According to CCSD(T)//ωB97X-D3(BJ), the gas-phase dissociative electron attachment e⁻ + nHexNH2 → CH3CH2CH2CH2CH2CH2⁻ + NH2 (parent molecule: hexylamine) (remark: not checked against measurements) has a minimum energy thermochemically required for the reaction at 0 K of 3.53 eV.
According to ωB97M-V//ωB97X-D3(BJ), the gas-phase ion-pair formation e⁻ + B(NMe3) → B⁻ + NMe3⁺ + e⁻ (remark: not checked against measurements) has a minimum energy thermochemically required for the reaction at 0 K of 8.31 eV.
At the B2GP-PLYP-D3(BJ)//ωB97X-D3(BJ) level, the gas-phase dissociative electron attachment e⁻ + C5F12 → n-C3F7⁻ + C2F5 (parent molecule: perfluoropentane) (remark: not checked against measurements) shows a minimum energy thermochemically required for the reaction at 0 K of 1.62 eV.
According to PBE0-D3(BJ)//ωB97X-D3(BJ), the gas-phase dissociative electron attachment e⁻ + Si(tBu)Cl2 → Si(tBu)Cl + Cl⁻ (remark: not checked against measurements) has a minimum energy thermochemically required for the reaction at 0 K of 0.09 eV.
According to CCSD(T)//ωB97X-D3(BJ), the capture of a free electron by vapor-phase RuI(CO)₂ with dissociation to RuI(CO)⁻ + CO (remark: not checked against measurements) has a minimum energy thermochemically required for the reaction at 0 K of -0.58 eV.
According to PBE0-D3(BJ)//ωB97X-D3(BJ), the gas-phase dissociative ionization e⁻ + Si(allyl)F3 → Si(allyl)F2 + F⁺ + 2 e⁻ (remark: not checked against measurements) has a minimum energy thermochemically required for the reaction at 0 K of 23.86 eV.
According to ωB97M-V//ωB97X-D3(BJ), electron-induced heterolytic cleavage of an isolated P₂H₄ molecule into PH₂⁺ and PH₂⁻ ions (parent molecule: diphosphane) (remark: not checked against measurements) has a minimum energy thermochemically required for the reaction at 0 K of 10.91 eV.
According to B2GP-PLYP-D3(BJ)//ωB97X-D3(BJ), dissociative electron attachment to gas-phase Fe(O₂CH)₂ forming O₂CH⁻ and Fe(O₂CH) (remark: not checked against measurements; a ground state's spin is unsure) has a minimum energy thermochemically required for the reaction at 0 K of 1.49 eV.
According to ωB97M-V//ωB97X-D3(BJ), the gas-phase ion-pair formation e⁻ + Fe(dmbd)(CO)2 → Fe(dmbd)(CO)⁻ + CO⁺ + e⁻ (dmbd: 2,3-dimethylbutadiene) (remark: not checked against measurements; a ground state's spin is unsure) has a minimum energy thermochemically required for the reaction at 0 K of 14.56 eV.
According to r²SCAN-D4//ωB97X-D3(BJ), the gas-phase dissociative electron attachment e⁻ + EtOH → CH2OH + CH3⁻ (parent molecule: ethanol) (remark: not checked against measurements) has a minimum energy thermochemically required for the reaction at 0 K of 3.45 eV.
At the r²SCAN-D4//ωB97X-D3(BJ) level, the process RuClBr₂(g) + e⁻ → RuClBr(g) + Br⁺(g) + 2e⁻ (remark: not checked against measurements) shows a minimum energy thermochemically required for the reaction at 0 K of 14.18 eV.
According to ωB97M-V//ωB97X-D3(BJ), the gas-phase ion-pair formation e⁻ + BMeF → BMe⁺ + F⁻ + e⁻ (remark: not checked against measurements) has a minimum energy thermochemically required for the reaction at 0 K of 11.34 eV.